Calculated properties

the polar Pca2₁ phase of ZrO₂ with 6.25 cat.% La and compensating vacancies on 1.56% of O sites (coherently strained (001) film, -2% biaxial, disorder represented by one Zr₃₀La₂O₆₃ quasirandom cell, single ferroelectric domain, 1-axis long, 3-axis parallel to the fluorite-referenced polarization) was studied in DFT-PBEsol (remark: not checked against measurements), where its elastic constant C11 equals 386 GPa, its elastic constant C22 equals 342 GPa, its elastic constant C33 equals 373 GPa, its elastic constant C23 equals 136 GPa, its elastic constant C13 equals 132 GPa and its elastic constant C12 equals 171 GPa. Within r2SCAN+rVV10, the ligand transfer O* + PCl3 → O-PCl2* + Cl*, which hands Cl to a top Si atom (originally bonded to 4 O) on amorphous SiO₂ with 1.4 free OH per nm² (lateral cell area of 1.45 nm²) (remark: not checked against measurements; one patch of a glass that a learned potential made; the site is in a strained three-membered ring; the surface is metastable, as it has a lower form) is found to have an E_ads before reaction (negative = bound) of -0.49 eV, a reaction energy referenced to the separated reactants of -1.61 eV and a ΔE_rxn (separated reactants → product, most favourable site found) of -1.74 eV.